bare (110) surface of RuAl, ordered monolayer of the phosphonic acid C6H2F5O3P (R-PO(OH)2 → RPO3H* + ½ H2, R = pentafluorophenyl), 2.66 × 10¹⁴ molecules/cm², 1 per cell; rev-vdW-DF2 (remark: this kind of calculation missed its lab check; r2SCAN+rVV10's magnetism here may be an artefact; such tilts were far too large); tilt angle of the tails relative to the surface normal: 21 °
pristine (110) facet of Ta, ordered monolayer of the sulfonic acid C12H26O3S (R-SO3H → RSO3* + ½ H2, R = dodecyl), 4.35 × 10¹⁴ molecules/cm², 1 per cell; rev-vdW-DF2 (remark: this kind of calculation missed its lab check; such tilts were far too large); tilt angle of the tails relative to the surface normal: 36 °
pristine (110) surface of rutile SnO2, ordered monolayer of the phosphonic acid C6H6F9O3P (R-PO(OH)2 → RPO3H* + H*, R = 1H,1H,2H,2H-perfluorohexyl, H* on a surface anion), 2.33 × 10¹⁴ molecules/cm², 1 per cell; rev-vdW-DF2 (remark: this kind of calculation missed its lab check; sensitive to the slab's thickness; such tilts were far too large; protons moved, so the layer isn't quite the equation's product); tilt angle of the tails relative to the surface normal: 62 °